compound & symmetry & case & functional & remark & result \\
\hline
IrNi9Ge2 & #123 & - & r²SCAN & - & occupation n_3d per Ni atom 8.8; occupied Ni 3d band center relative to the Fermi level -2.19 eV; occupation n_5d per Ir atom 8.0; occupied Ir 5d band center relative to the Fermi level -3.59 eV; occupation n_4s per Ge atom 1.5; occupied Ge 4s band center relative to the Fermi level -9.98 eV \\
L12 ScAl3 & Pm-3m & - & r²SCAN & - & reflectance trough wavelength 420 nm; R_min at the reflectivity dip 58 % \\
Ga3ZnSb4 & #121 & - & r²SCAN+rVV10 & - & occupation n_3d per Zn atom 10; occupied Zn 3d band center relative to the Fermi level -6.87 eV; occupation n_4s per Ga atom 1.2; occupied Ga 4s band center relative to the Fermi level -6.55 eV; occupation n_4p per Ga atom 2.0; occupation n_5s per Sb atom 1.5 \\
Ti4Zn3SrO12 & #204 & - & r²SCAN & - & formation energy from the elements -2.81 eV/atom \\
Sn4Ir4Y3 & #71 & - & r²SCAN & - & DOS at the Fermi level (SOC included) 0.52 per eV per atom \\
CaLa2CBi & #123 & - & r²SCAN+rVV10 & metallic, and in good metals electrons carry most of the heat & B/G ratio 1.48; longitudinal elastic wave velocity (vl) 4.25 km s⁻¹; transverse wave speed cT 2.53 km s⁻¹; mean sound velocity vm 2.80 km s⁻¹; Debye temperature TD 277 K; minimum lattice contribution to the thermal conductivity 0.57 W/(m K) \\
HfKCl14 & #1 & - & r²SCAN+rVV10 & - & average Bader volume of K 20.9 Å³; average Bader volume of Hf 11.7 Å³; average Bader volume of Cl 29.7 Å³ \\
PuLaRb2Se4 & #10 & - & r²SCAN+rVV10 & - & occupation n_4p per Rb atom 6.0; mean energy of the filled rubidium 4p states measured from the valence band edge -11.21 eV; occupation n_5d per La atom 1.7; occupation n_4f per La atom 0.2; mean energy of the filled lanthanum 4f states measured from the valence band edge -1.68 eV; occupation n_6d per Pu atom 2.0 \\
ThCr2Si2-type Ir2LaSi2 & - & - & r²SCAN & - & DOS at the Fermi level (SOC included) 0.31 per eV per atom; E_coh (SOC) 6.30 eV/atom \\
Cs5TlBr6 & C2/m & - & r²SCAN+rVV10 & - & formation energy relative to the convex hull 47 meV atom⁻¹; cohesion energy 3.09 eV/atom; calculated density 4.15 g/cm3; ΔHf (incl. SOC) -1.812 eV/atom \\
phase Egg (AlSiO4H) & - & - & r²SCAN & - & density-of-states mass of conduction electrons 0.42 m_e; effective conduction band density of states (300 K) 6.9e+18 cm^-3; spacing of the two lowest CBs 2.28 eV; hole effective mass mp* 2.6 m_e; hole DOS effective mass 3.5 m_e; effective DOS Nv (T = 300 K) 1.6e+20 cm^-3 \\
SnMnZr & #194 & recoil-free γ-ray resonance absorption by tin-119 & r²SCAN & - & Sn isomer shift relative to CaSnO3 or SnO2 1.57 mm/s; tin quadrupole splitting Δ -0.90 mm/s; zz component of the Sn electric-field-gradient tensor in its principal axis system 10.9 ×10²¹ V/m²; EFG asymmetry parameter η at the Sn site 0.00 \\
SnAu2As & #166 & - & r²SCAN & - & reflectance at a wavelength of 450 nm 79 %; reflectance at a wavelength of 550 nm 79 %; reflectance at a wavelength of 633 nm 80 %; reflectance at a wavelength of 650 nm 81 % \\
PuAc2Tl3Se6 & #12 & - & r²SCAN+rVV10 & - & volume 32.5 Å^3/atom \\
Bi4Pd3RhBa2 & #115 & - & r²SCAN+rVV10 & - & hyperbolic bandwidth 0.00 eV; average interband contribution to Im(ε) in the 800–2500 nm range 28 \\
C16H14CdN4O2Se2 & #14 & - & r²SCAN+rVV10 & - & conduction-band effective mass 19° off the bc-plane normal 1.5 m_e; electron m* at 19° relative to the c axis 3.6 m_e; electron mass parallel to the b-axis 7.8 m_e \\